compound; system; method; remark; smallest-magnitude principal value of the ²⁹Si hyperfine tensor [MHz]; ²⁹Si principal hyperfine coupling constant (intermediate in magnitude) [MHz]; largest-magnitude principal component of A(²⁹Si) [MHz]
4H-SiC; defect pair of Al on the Si site and Cl on the C site, 4H polytype, charge +1, spin 1/2, on the hexagonal site of C and the hexagonal site of Si, about Cs symmetry, nucleus: Si with 3 C at 1.83 Å, 1 Cl at 2.48 Å and 3 Si at 2.62 to 2.64 Å, with the most spin; HSE06; the isotropic part lacks core polarization; -66.9; -67.0; -202
beta-Si3N4; Tc on the Si site, charge +1, spin 1, about Cs symmetry, nucleus: Si with 4 N at 1.71 to 1.75 Å, 2.95 Å from the atom with the most spin; HSE06; the isotropic part lacks core polarization; -14.8; -15.2; -19.1
Si-I; defect pair of a substitutional Pt dopant and a substitutional Sn dopant, charge -1, spin 1/2, about C1 symmetry, nucleus: Si with 4 Si at 2.31 to 2.36 Å, 3.88 Å from the atom with the most spin; HSE06; "sensitive to the k-mesh; the isotropic part lacks core polarization"; -24.3; -24.4; -32.5
zinc-blende SiGe; Cd on the Si site, an ordered alloy, charge 0, spin 1, about C3v symmetry, nucleus: Si with 4 Ge at 2.37 to 2.41 Å, 4.79 Å from the atom with the most spin, mean of 3 alike; HSE06; "the ground state is unsure; probably depends on the cell's size; the isotropic part lacks core polarization"; -0.57; -0.79; -3.75
zircon (ZrSiO4); defect pair of Al on the Si site and a H interstitial defect, charge -1, spin 1/2, about C1 symmetry, nucleus: Si with 4 O at 1.62 to 1.63 Å, 2.98 Å from the atom with the most spin; HSE06; "this charge is never the stable one; the isotropic part lacks core polarization"; -0.72; -0.79; -2.04